{"compound": "orthorhombic AlCu2Co2(110) surface", "space_group": "Imm2", "system": "6.2 Å thick layer", "method": "PBEsol", "magnetization M [μ_B/atom]": 0.57}
{"compound": "triclinic Ir2FeMnLaAs12", "space_group": "P-1", "method": "PET-OMat-S (machine-learned potential)", "heat of formation [eV atom⁻¹]": -0.46}
{"compound": "GaCsS2-mC16(001) surface", "space_group": "C2/c", "system": "5.5 Å thick layer", "method": "HSE06", "electron affinity (EA) [eV]": 1.87}
{"compound": "tetragonal Na2KSbS4(001) surface", "space_group": "I-42m", "system": "11.7 Å thick layer", "method": "HSE06@PBE", "electron affinity (EA) [eV]": 3.54}
{"compound": "manganese(II) oxide (MnO)", "system": "slab model of the (001) surface, thickness of about 11 Å, with substitution of the outermost Mn by Ni", "method": "PBEsol", "N(E) within ~0.2 eV of EF [states/eV per atom]": 0.775, "spin polarisation near the Fermi level [%]": -39.91, "largest local magnetic moment (spin contribution) [μB]": 4.212}
{"compound": "wurtzite ZnS", "space_group": "P63mc", "system": "P substituting for S, 1 in 18", "method": "r2SCAN", "lattice parameter a [Å]": 3.800, "unit cell dimension c [Å]": 6.273, "mean dopant-site bond length (CN = 4) [Å]": 2.304, "relative change in mean atomic volume [%]": 0.077}
{"compound": "orthorhombic AlCsSO", "space_group": "Imma", "method": "PBE", "conduction-band effective mass [m₀]": 0.34}
{"compound": "tetragonal Al2CuCo(110) surface", "space_group": "P4/mmm", "system": "6.1 Å thick layer", "method": "r2SCAN", "calculated bandgap energy [eV]": 0.00}